Simulation summary

When Pnnm RuP2(010) on Cmcm Ta3N5(001) is calculated with r2SCAN+rVV10 with HSE06 band edges, the VBO (RuP2 − Ta3N5) is 0.950 eV and the CBO (RuP2 − Ta3N5) is -0.239 eV. We ran r2SCAN+rVV10 with HSE06 band edges on cubic SrZrO3(100)/cubic BaSnO3(100) and found that its VBO (SrZrO3 − BaSnO3) is 0.529 eV and its CBO (SrZrO3 − BaSnO3) is 2.79 eV. When rhombohedral Sr3V2O8(01-12)/cubic PrN(100) is calculated with r2SCAN+rVV10 with HSE06 band edges (remark: 4f levels left out), the VBO (Sr3V2O8 − PrN) is -4.11 eV and the CBO (Sr3V2O8 − PrN) is 0.708 eV. We ran r2SCAN+rVV10 with HSE06 band edges on rhombohedral InSe(0001)/rhombohedral PrAlO3(0001) (remark: 4f levels left out) and found that its VBO (InSe − PrAlO3) is 1.73 eV and its CBO (InSe − PrAlO3) is -2.59 eV. When orthorhombic Ca2SnO4(010)/tetragonal CuInSe2(101) is calculated with r2SCAN+rVV10 with HSE06 band edges, the VBO (Ca2SnO4 − CuInSe2) is -2.60 eV and the CBO (Ca2SnO4 − CuInSe2) is 1.14 eV. We ran r2SCAN+rVV10 with HSE06 band edges on trigonal SiO2(10-10)/rhombohedral Al2O3(01-12) and found that its VBO (SiO2 − Al2O3) is -0.281 eV and its CBO (SiO2 − Al2O3) is -0.613 eV. When Pnma Sb2Se3(100) on I-42d CuInS2(110) is calculated with r2SCAN+rVV10 with HSE06 band edges, the VBO (Sb2Se3 − CuInS2) is -0.378 eV and the CBO (Sb2Se3 − CuInS2) is -0.225 eV. When 4H SiC(10-10)/orthorhombic Rb2PtS2(011) is calculated with r2SCAN+rVV10 with HSE06 band edges, the VBO (SiC − Rb2PtS2) is -0.578 eV and the CBO (SiC − Rb2PtS2) is 0.154 eV. When cubic TiCoSb(110)/cubic InAs(110) is calculated with r2SCAN+rVV10 with HSE06 band edges, the VBO (TiCoSb − InAs) is 0.0731 eV and the CBO (TiCoSb − InAs) is 1.18 eV. We ran r2SCAN+rVV10 with HSE06 band edges on tetragonal InGaAs2(100) [zincblende (110)]/cubic VFeSb(110) and found that its VBO (InGaAs2 − VFeSb) is -0.231 eV and its CBO (InGaAs2 − VFeSb) is -1.12 eV. We ran r2SCAN+rVV10 with HSE06 band edges on cubic Rb2Se(111)/cubic ZrO2(111), lattice match 2 and found that its VBO (Rb2Se − ZrO2) is 4.23 eV and its CBO (Rb2Se − ZrO2) is 1.87 eV. When cubic Ba2MgWO6(100)/cubic Ge(100) is calculated with r2SCAN+rVV10 with HSE06 band edges, the VBO (Ba2MgWO6 − Ge) is -3.21 eV and the CBO (Ba2MgWO6 − Ge) is 0.410 eV. We ran r2SCAN+rVV10 with HSE06 band edges on monoclinic LaTaO4(001)/hexagonal AlN(11-20) and found that its VBO (LaTaO4 − AlN) is -0.832 eV and its CBO (LaTaO4 − AlN) is -1.48 eV. When cubic NaBr(110)/tetragonal Nd2O2Te(103) is calculated with r2SCAN+rVV10 with HSE06 band edges (remark: 4f levels left out), the VBO (NaBr − Nd2O2Te) is -2.83 eV and the CBO (NaBr − Nd2O2Te) is 0.331 eV. We ran r2SCAN+rVV10 with HSE06 band edges on P21/c La2SiO5(100) on P21/c TaON(100) and found that its VBO (La2SiO5 − TaON) is 0.0247 eV and its CBO (La2SiO5 − TaON) is 3.19 eV. When tetragonal Mg2NF(101)/tetragonal CuGaSe2(110) is calculated with r2SCAN+rVV10 with HSE06 band edges, the VBO (Mg2NF − CuGaSe2) is -1.71 eV and the CBO (Mg2NF − CuGaSe2) is 0.603 eV.